Calculated properties

r2SCAN+rVV10 gives SiMe2Cl2 adsorbed on bare anatase TiO2(101) (non-dissociative adsorption, θ = 0.86 nm⁻²) (remark: at best metastable, as a reacted form is lower in r2SCAN+rVV10) a shortest bond from adsorbate Cl to surface Ti of 2.92 Å, a largest change in Si-Cl bond length on adsorption of 0.025 Å and a largest change in Si-C bond length on adsorption of -0.012 Å.